{"formula": "GeS2", "sg": "Ibam", "xc": "an independent-particle absorption spectrum (r²SCAN+rVV10, shifted to HSE06's gap)", "birefringence at a wavelength of 589 nm": 0.306, "real part of the complex refractive index at 589 nm": 2.28, "calculated offset of the absorption edge above Eg [eV]": 0.73, "lab value": "GeS2 (amorphous): refractive index 2.2 (at 589 nm)"}
{"formula": "Cu2ZrBr6", "sg": "P-3", "xc": "an independent-particle absorption spectrum (r²SCAN+rVV10, shifted to HSE06's gap)", "birefringence at a wavelength of 589 nm": 0.339, "real part of the complex refractive index at 589 nm": 2.43, "calculated offset of the absorption edge above Eg [eV]": 0.22}
{"formula": "TiGeO3", "sg": "R-3", "xc": "an independent-particle absorption spectrum (r²SCAN, shifted to HSE06's gap)", "birefringence at a wavelength of 589 nm": 0.216, "real part of the complex refractive index at 589 nm": 2.41, "calculated offset of the absorption edge above Eg [eV]": 0.49}
{"formula": "K2Au2SnS4", "sg": "P-1", "xc": "an independent-particle absorption spectrum (r²SCAN+rVV10, shifted to HSE06's gap)", "birefringence at a wavelength of 589 nm": 0.152, "real part of the complex refractive index at 589 nm": 2.38, "calculated offset of the absorption edge above Eg [eV]": 0.47}
{"formula": "Sn3O2F2", "sg": "P-421c", "xc": "an independent-particle absorption spectrum (r²SCAN, shifted to HSE06's gap)", "birefringence at a wavelength of 589 nm": 0.043, "real part of the complex refractive index at 589 nm": 2.02, "calculated offset of the absorption edge above Eg [eV]": 0.27}
{"formula": "Zr2SnO5", "sg": "P21/c", "xc": "an independent-particle absorption spectrum (r²SCAN, shifted to HSE06's gap)", "birefringence at a wavelength of 589 nm": 0.078, "real part of the complex refractive index at 589 nm": 2.44, "calculated offset of the absorption edge above Eg [eV]": 0.26}
{"formula": "RbYCdSe3", "sg": "Cmcm", "xc": "an independent-particle absorption spectrum (r²SCAN, shifted to HSE06's gap)", "birefringence at a wavelength of 589 nm": 0.164, "real part of the complex refractive index at 589 nm": 2.44, "calculated offset of the absorption edge above Eg [eV]": 0.11}
{"formula": "Rb4Hg3Sn3F18", "sg": "P-3", "xc": "an independent-particle absorption spectrum (r²SCAN+rVV10, shifted to HSE06's gap)", "birefringence at a wavelength of 589 nm": 0.496, "real part of the complex refractive index at 589 nm": 1.79, "calculated offset of the absorption edge above Eg [eV]": 0.12}